Simulation summary

| formula | symmetry | case | method | bulk modulus [GPa] | experimental value |
|---|---|---|---|---|---|
| TiCoBi | F-43m | - | PBEsol | 138 | - |
| WMoIrAg | Pmm2 | - | r2SCAN | 271 | - |
| InBNSb | R3m | - | PET-OMAD-S (machine-learned potential) | 96 | - |
| fergusonite LaNbO4 | C2/c | at 12 GPa | PET-OMAD-S (machine-learned potential) | 163 | LaNbO4 (C2/c) at ambient pressure: bulk modulus = 111 GPa |
| L10 PtZn | P4/mmm | at 7.5 GPa | PET-OMAD-S (machine-learned potential) | 226 | - |
| rock-salt calcium monotelluride | Fm-3m | - | PET-OMAD-S (machine-learned potential) | 42 | bulk modulus = 41.8 GPa (rocksalt) |
| Ca1 Mg3 O4 | Pm-3m | - | PBE | 133 | - |
| BAlN2 | P-4m2 | - | PBEsol | 267 | - |
| LiAl | Fd-3m | on the lattice of LiZn | PBEsol | 80 | - |
| rock-salt cadmium monoxide | - | - | PBEsol | 146 | bulk modulus = 148 GPa (monteponite, isothermal) |
| Pt1 Ru1 Si2 Ti1 | I-4m2 | - | r2SCAN | 199 | - |
| Al2 As2 La1 | P-3m1 | - | PBEsol | 67 | - |